{"compound": "tetragonal Nb₈N", "space_group": "P4₂/mnm", "system": "carbon replacing nitrogen, 1 in 4", "method": "HISS", "density of states within about 0.4 eV of the Fermi energy [states/eV per atom]": 0.700}